DFT results

1. polar orthorhombic (Pca21) Hf0.5Zr0.5O2 with Gd on 6.25% of the cation sites and compensating vacancies on 1.56% of the O sites, (001) film at -3% biaxial strain, one quasi-random Hf15Zr15Gd2O63 cell, single domain, axis 1 the long one and 3 along the polarization as counted from fluorite: r²SCAN+rVV10 (remark: not checked against measurements; functionals disagree widely) piezoelectric constant d33,f of a clamped film (along its normal) -2.13 pm/V
2. gas-phase reaction WO2(NMe2)2 → WO2H(NMe2) + MeN=CH2: transition-state theory on r²SCAN-D4//PBE0-D3(BJ) (remark: not checked against measurements) log10 of the high-pressure rate constant in s⁻¹ (200 °C) -9.7, log10 of the high-pressure rate constant in s⁻¹ (300 °C) -5.7, log10 of the high-pressure rate constant in s⁻¹ (400 °C) -2.9
3. lone Ir adatom on the bare (010) face of NiSi (space group No. 62 in the Pnma setting, b shortest): transition-state theory on rev-vdW-DF2 with r²SCAN+rVV10's prefactor (remark: the same calculation in r2SCAN+rVV10 missed its lab check on barriers; the adatom is metastable, as it's lower once it enters or rearranges the surface; probably depends on the cell's size; the thin slab distorts; the surface is metastable, as it has a lower form) rate per path of hopping in the easiest direction (25 °C) 2e-15 s⁻¹, rate per path of hopping in the easiest direction (100 °C) 6e-10 s⁻¹, rate per path of hopping in the easiest direction (250 °C) 0.0011 s⁻¹, rate per path of hopping in the easiest direction (400 °C) 3.1 s⁻¹
4. w-SiC with a 180° domain wall on (31-40), an IDB* with a kink every 3½ cells, whose step moves those kinks, at +2% biaxial strain across the polar axis: LDA on r²SCAN+rVV10 geometries (remark: not checked against measurements) wall energy 489.7 mJ/m², barrier for the whole wall to move one step 243.8 mJ/m²